Calculated properties

r²SCAN+rVV10 predicts that Rb2InBr5 (I4mm, No. 107) has a number of 4p electrons per rubidium atom in filled states of 6.0, a mean energy of the filled rubidium 4p states measured from the valence band edge of -9.55 eV, a number of 5s electrons per indium atom in filled states of 0.9, a mean energy of the filled indium 5s states measured from the valence band edge of -5.66 eV, a number of 5p electrons per indium atom in filled states of 1.5 and a number of 4p electrons per bromine atom in filled states of 5.5.
r²SCAN+rVV10 gives PrNdCl6 (P-6) an in-plane (ab) hole effective mass of 3.7 mₑ and a hole effective mass along c of 1.9 mₑ.